When the reaction Si-O + HF → Si-F + H-O of one molecule with one Si-O bond in Hf2Si2O5N2 in non-crystalline form (at one 1.68 Å bond picked as typical, with the attacked Si bonded to 2 O and 2 N, and the leaving O to 1 Si and 2 Hf at angles of 92° and 127° to the bond, with the molecule beside it, before it reacts) is calculated with r2SCAN+rVV10 (remark: a learned potential made the glass), the Si–O distance for the scissile bond (attacked to departing atom) is 1.69 Å, the distance of the molecule's fluorine atom from the attacked silicon atom is 3.03 Å, the distance d(F–H) between the molecule's F and the H being transferred is 1.03 Å and the O(leaving)–H(transferred) distance is 3.27 Å.
We ran r2SCAN+rVV10 on the reaction Si-O + HF → Si-F + H-O of one molecule with one Si-O bond in normal-density amorphous SiO2 generated by bond switching (at one 1.64 Å bond picked for a low product, with the attacked Si bonded to 4 O, and the leaving O to 2 Si at an angle of 143° to the bond, with the molecule beside it, before it reacts) (remark: the glass is a bond-switching model) and found that its Si–O distance for the scissile bond (attacked to departing atom) is 1.64 Å, its distance of the molecule's fluorine atom from the attacked silicon atom is 4.18 Å, its distance d(F–H) between the molecule's F and the H being transferred is 0.94 Å and its O(leaving)–H(transferred) distance is 4.30 Å.
When the reaction Si-O + HF → Si-F + H-O of one molecule with one Si-O bond in amorphous MgSiO3 (at one 1.61 Å bond picked as typical, with the attacked Si bonded to 4 O, and the leaving O to 2 Si and 1 Mg at angles of 126° and 130° to the bond, with the molecule beside it, before it reacts) is calculated with r2SCAN+rVV10 (remark: a learned potential made the glass; other bonds change too), the Si–O distance for the scissile bond (attacked to departing atom) is 1.61 Å, the distance of the molecule's fluorine atom from the attacked silicon atom is 3.28 Å, the distance d(F–H) between the molecule's F and the H being transferred is 1.20 Å and the O(leaving)–H(transferred) distance is 3.31 Å.
When the reaction Si-O + HF → Si-F + H-O of one molecule with one Si-O bond in porous methylated silica glass (SiCOH) containing two CH3 groups per three Si (modeled by Si27C18O45H54) (pre-reactive complex for attack on Si with 3 O and 1 C neighbours, at one 1.62 Å bond chosen for a low-lying transition state, the departing O joined to 2 Si at 136° to the bond) is calculated with r2SCAN+rVV10 (remark: the glass is a bond-switching model), the Si–O distance for the scissile bond (attacked to departing atom) is 1.65 Å, the distance of the molecule's fluorine atom from the attacked silicon atom is 3.43 Å, the distance d(F–H) between the molecule's F and the H being transferred is 0.96 Å and the O(leaving)–H(transferred) distance is 1.63 Å.
We ran r2SCAN+rVV10 on the reaction Si-O + H2 → Si-H + H-O of one molecule with one Si-O bond in amorphous HfSiO4 (at one 1.61 Å bond picked as typical, with the attacked Si bonded to 4 O, and the leaving O to 2 Si at an angle of 136° to the bond, with the molecule beside it, before it reacts) (remark: a learned potential made the glass) and found that its Si–O distance for the scissile bond (attacked to departing atom) is 1.61 Å, its distance from the molecule-derived attacking H to the attacked Si site is 3.32 Å, its H(attacking)–H(transferred) distance is 0.74 Å and its O(leaving)–H(transferred) distance is 2.60 Å.
We ran r2SCAN+rVV10 on the reaction Si-O + H2 → Si-H + H-O of one molecule with one Si-O bond in borophosphosilicate glass (BPSG) with 3 B and 2 P atoms per 14 Si atoms (Si28B6P4O75 cell) (after reaction at a typical 1.62 Å bond between the Si under attack (4 O neighbors) and the leaving O (2 Si neighbors, bond angle 136°)) (remark: the glass is a bond-switching model) and found that its Si–O distance for the scissile bond (attacked to departing atom) is 2.77 Å, its distance from the molecule-derived attacking H to the attacked Si site is 1.46 Å, its H(attacking)–H(transferred) distance is 3.06 Å and its O(leaving)–H(transferred) distance is 0.97 Å.
We ran r2SCAN+rVV10 on the reaction Si-O + HBr → Si-Br + H-O of one molecule with one Si-O bond in amorphous carbon-doped silicon oxide (SiCOH) with a methyl/Si molar ratio of unity (represented by Si22C22O33H66) (at one 1.64 Å bond picked for a low transition state, with the attacked Si bonded to O at 1.61, O at 1.64, O at 1.64 and C at 1.84 Å, and the leaving O to 2 Si at an angle of 127° to the bond, with the molecule beside it, before it reacts) (remark: the glass is a bond-switching model) and found that its Si–O distance for the scissile bond (attacked to departing atom) is 1.66 Å, its distance of the molecule's bromine atom from the attacked silicon atom is 4.30 Å, its distance d(Br–H) between the molecule's Br and the H being transferred is 1.46 Å and its O(leaving)–H(transferred) distance is 1.77 Å.
We ran r2SCAN+rVV10 on the reaction Si-O + H2O → Si-OH + H-O of one molecule with one Si-O bond in Al2SiO5 in non-crystalline form (at one 1.57 Å bond picked for a low transition state, with the attacked Si bonded to 4 O, and the leaving O to 1 Si and 1 Al at an angle of 147° to the bond, with the molecule beside it, before it reacts) (remark: a learned potential made the glass; other bonds change too) and found that its Si–O distance for the scissile bond (attacked to departing atom) is 1.59 Å, its distance of the molecule's oxygen atom from the attacked silicon atom is 2.99 Å, its distance d(O–H) between the molecule's O and the H being transferred is 1.01 Å and its O(leaving)–H(transferred) distance is 1.62 Å.
When the reaction Si-O + HF → Si-F + H-O of one molecule with one Si-O bond in x = 1.75 composition of a-SiOₓ modeled by Si40O70 (in the pre-reactive complex for attack at Si in 4-fold O coordination, at a typical 1.62 Å bond to a leaving O that links 2 Si at an angle of 135°) is calculated with r2SCAN+rVV10 (remark: the glass is a bond-switching model), the Si–O distance for the scissile bond (attacked to departing atom) is 1.64 Å, the distance of the molecule's fluorine atom from the attacked silicon atom is 3.79 Å, the distance d(F–H) between the molecule's F and the H being transferred is 0.95 Å and the O(leaving)–H(transferred) distance is 1.73 Å.
When the reaction Si-O + HF → Si-F + H-O of one molecule with one Si-O bond in Zn2SiO4 in non-crystalline form (at one 1.61 Å bond picked as typical, with the attacked Si bonded to 4 O, and the leaving O to 1 Si and 2 Zn at angles of 130° and 139° to the bond, in the product) is calculated with r2SCAN+rVV10 (remark: a learned potential made the glass; other bonds change too; the molecule splits at another bond first; the attacked bond doesn't fully break), the Si–O distance for the scissile bond (attacked to departing atom) is 1.72 Å, the distance of the molecule's fluorine atom from the attacked silicon atom is 1.91 Å, the distance d(F–H) between the molecule's F and the H being transferred is 2.64 Å and the O(leaving)–H(transferred) distance is 1.09 Å.
When the reaction Si-O + H2O → Si-OH + H-O of one molecule with one Si-O bond in Si4O5N2 in non-crystalline form (at one 1.67 Å bond picked for a low product, with the attacked Si bonded to 3 O and 1 N, and the leaving O to 2 Si at an angle of 91° to the bond, in the product) is calculated with r2SCAN+rVV10 (remark: a learned potential made the glass), the Si–O distance for the scissile bond (attacked to departing atom) is 3.09 Å, the distance of the molecule's oxygen atom from the attacked silicon atom is 1.64 Å, the distance d(O–H) between the molecule's O and the H being transferred is 3.36 Å and the O(leaving)–H(transferred) distance is 0.98 Å.
When the reaction Si-O + H2O → Si-OH + H-O of one molecule with one Si-O bond in SiCO glass without hydrogen (carbon content 9 at.%, represented by Si42C10O64) (local environment of one bond selected as typical: 1.63 Å long, 3 O and 1 C on the attacked Si, 2 Si on the outgoing O, whose other bond lies at 139° to it, in the pre-reaction complex) is calculated with r2SCAN+rVV10 (remark: the glass is a bond-switching model; other bonds change too), the Si–O distance for the scissile bond (attacked to departing atom) is 1.66 Å, the distance of the molecule's oxygen atom from the attacked silicon atom is 3.64 Å, the distance d(O–H) between the molecule's O and the H being transferred is 0.98 Å and the O(leaving)–H(transferred) distance is 1.74 Å.
We ran r2SCAN+rVV10 on the reaction Si-O + H2O → Si-OH + H-O of one molecule with one Si-O bond in CaMgSi2O6 in non-crystalline form (at one 1.62 Å bond picked as typical, with the attacked Si bonded to 4 O, and the leaving O to 1 Si and 2 Ca at angles of 94° and 108° to the bond, in the product) (remark: a learned potential made the glass; other bonds change too) and found that its Si–O distance for the scissile bond (attacked to departing atom) is 3.22 Å, its distance of the molecule's oxygen atom from the attacked silicon atom is 1.64 Å, its distance d(O–H) between the molecule's O and the H being transferred is 2.69 Å and its O(leaving)–H(transferred) distance is 0.97 Å.
When the reaction Si-O + HF → Si-F + H-O of one molecule with one Si-O bond in x = 1.5 composition of a-SiOₓ modeled by Si44O66 (at one 1.66 Å bond picked for a low transition state, with the attacked Si bonded to 3 O and 1 Si, and the leaving O to 2 Si at an angle of 121° to the bond, with the molecule beside it, before it reacts) is calculated with r2SCAN+rVV10 (remark: the glass is a bond-switching model), the Si–O distance for the scissile bond (attacked to departing atom) is 1.69 Å, the distance of the molecule's fluorine atom from the attacked silicon atom is 3.16 Å, the distance d(F–H) between the molecule's F and the H being transferred is 0.95 Å and the O(leaving)–H(transferred) distance is 1.73 Å.
When the reaction Si-O + H2O → Si-OH + H-O of one molecule with one Si-O bond in amorphous ZrSiO4 (at one 1.64 Å bond picked as typical, with the attacked Si bonded to 4 O, and the leaving O to 1 Si and 2 Zr at angles of 113° and 132° to the bond, in the product) is calculated with r2SCAN+rVV10 (remark: a learned potential made the glass; other bonds change too), the Si–O distance for the scissile bond (attacked to departing atom) is 2.58 Å, the distance of the molecule's oxygen atom from the attacked silicon atom is 1.88 Å, the distance d(O–H) between the molecule's O and the H being transferred is 3.86 Å and the O(leaving)–H(transferred) distance is 0.97 Å.
When the reaction Si-O + H2O → Si-OH + H-O of one molecule with one Si-O bond in organosilicate glass (SiCOH) with CH2 as a quarter of its bridges (modelled as Si32C16O48H32) (at one 1.63 Å bond picked as typical, with the attacked Si bonded to 4 O, and the leaving O to 2 Si at an angle of 144° to the bond, in the product) is calculated with r2SCAN+rVV10 (remark: the glass is a bond-switching model), the Si–O distance for the scissile bond (attacked to departing atom) is 3.43 Å, the distance of the molecule's oxygen atom from the attacked silicon atom is 1.63 Å, the distance d(O–H) between the molecule's O and the H being transferred is 2.32 Å and the O(leaving)–H(transferred) distance is 0.96 Å.
When the reaction Si-O + H2O → Si-OH + H-O of one molecule with one Si-O bond in amorphous SiOCN with 11% H (modelled as Si40O40N18C10H14) (at one 1.67 Å bond picked for a low product, with the attacked Si bonded to 3 O and 1 C, and the leaving O to 2 Si at an angle of 172° to the bond, in the product) is calculated with r2SCAN+rVV10 (remark: the glass is a bond-switching model), the Si–O distance for the scissile bond (attacked to departing atom) is 3.54 Å, the distance of the molecule's oxygen atom from the attacked silicon atom is 1.62 Å, the distance d(O–H) between the molecule's O and the H being transferred is 1.67 Å and the O(leaving)–H(transferred) distance is 0.98 Å.
We ran r2SCAN+rVV10 on the reaction Si-O + HCl → Si-Cl + H-O of one molecule with one Si-O bond in fluorosilicate glass (SiOF) with 7% F (modelled as Si36F8O68) (at one 1.63 Å bond picked for a low transition state, with the attacked Si bonded to 4 O, and the leaving O to 2 Si at an angle of 132° to the bond, with the molecule beside it, before it reacts) (remark: the glass is a bond-switching model) and found that its Si–O distance for the scissile bond (attacked to departing atom) is 1.63 Å, its distance of the molecule's chlorine atom from the attacked silicon atom is 3.56 Å, its distance d(Cl–H) between the molecule's Cl and the H being transferred is 1.29 Å and its O(leaving)–H(transferred) distance is 2.94 Å.
We ran r2SCAN+rVV10 on the reaction Si-O + HCl → Si-Cl + H-O of one molecule with one Si-O bond in Si2N2O in non-crystalline form (in the transition state, for a 1.64 Å bond chosen as representative, where the Si under attack is bound to 1 O and 3 N and the departing O to 2 Si at 126° to the bond) (remark: a learned potential made the glass) and found that its Si–O distance for the scissile bond (attacked to departing atom) is 2.19 Å, its distance of the molecule's chlorine atom from the attacked silicon atom is 2.24 Å, its distance d(Cl–H) between the molecule's Cl and the H being transferred is 2.39 Å and its O(leaving)–H(transferred) distance is 0.97 Å.
We ran r2SCAN+rVV10 on the reaction Si-O + HF → Si-F + H-O of one molecule with one Si-O bond in borosilicate glass with four B to 15 Si (modelled as Si30B8O72) (at one 1.63 Å bond picked as typical, with the attacked Si bonded to 4 O, and the leaving O to 2 Si at an angle of 124° to the bond, in the product) (remark: the glass is a bond-switching model) and found that its Si–O distance for the scissile bond (attacked to departing atom) is 3.88 Å, its distance of the molecule's fluorine atom from the attacked silicon atom is 1.60 Å, its distance d(F–H) between the molecule's F and the H being transferred is 2.06 Å and its O(leaving)–H(transferred) distance is 0.96 Å.
When the reaction Si-O + HCl → Si-Cl + H-O of one molecule with one Si-O bond in non-crystalline SiO2 with 1 mol of OH per 6 mol of Si (simulation cell Si36O75H6) (at one 1.61 Å bond picked for a low product, with the attacked Si bonded to 4 O, and the leaving O to 2 Si at an angle of 141° to the bond, with the molecule beside it, before it reacts) is calculated with r2SCAN+rVV10 (remark: the glass is a bond-switching model), the Si–O distance for the scissile bond (attacked to departing atom) is 1.62 Å, the distance of the molecule's chlorine atom from the attacked silicon atom is 3.68 Å, the distance d(Cl–H) between the molecule's Cl and the H being transferred is 1.28 Å and the O(leaving)–H(transferred) distance is 2.16 Å.
When the reaction Si-O + H2O → Si-OH + H-O of one molecule with one Si-O bond in phosphosilicate glass with one P to eight Si (modelled as Si32P4O74) (at one 1.65 Å bond picked for a low product, with the attacked Si bonded to 4 O, and the leaving O to 1 P and 1 Si at an angle of 130° to the bond, in the product) is calculated with r2SCAN+rVV10 (remark: the glass is a bond-switching model), the Si–O distance for the scissile bond (attacked to departing atom) is 3.85 Å, the distance of the molecule's oxygen atom from the attacked silicon atom is 1.63 Å, the distance d(O–H) between the molecule's O and the H being transferred is 1.54 Å and the O(leaving)–H(transferred) distance is 1.01 Å.